Calculated properties

LDA predicts that a neutral Al-on-Si antisite in Ti5AlSiC3 in R3m (40-atom cell, from the pure elements) (remark: doubtful: it includes the strain energy of another functional's geometry) has a defect formation energy of 0.4 eV. RPBE+D3 gives neutral Cu on the In site (site 2 of 2) in In2CuLiSe4 in I-4 (32-atom cell, from the pure elements) (remark: doubtful: it includes the strain energy of another functional's geometry) a defect formation energy of 2.1 eV. vdW-DF gives a neutral Ge vacancy (site 2 of 7) in Ge7Si5 in P1 (24-atom cell, Si-rich) (remark: doubtful: it includes the strain energy of another functional's geometry) a defect formation energy of 2.6 eV. RPBE+D3 predicts that a neutral interstitial Li atom in Se in P3_121 (27-atom cell, from the pure elements) (remark: doubtful: it includes the strain energy of another functional's geometry) has a defect formation energy of -0.4 eV. PET-OMAD-S (machine-learned potential) gives a neutral Al vacancy in AlGaRu2 in P4/mmm (32-atom cell, from the pure elements) a defect formation energy of 4.4 eV. RPBE gives a neutral Nb interstitial in Nb2C in Pnma (24-atom cell, C-rich) (remark: doubtful: it includes the strain energy of another functional's geometry) a defect formation energy of 7.9 eV. MACE-MPA-0+D3(BJ) (machine-learned potential) predicts that neutral Zr on the Ti site in Ti2ZrPb3O9 in Cmm2 (30-atom cell, from the pure elements) has a defect formation energy of -0.4 eV. PBE gives a neutral Sn vacancy (site 2 of 2) in Sn4PbTe5 in I4/mmm (30-atom cell, from the pure elements) a defect formation energy of 1.5 eV.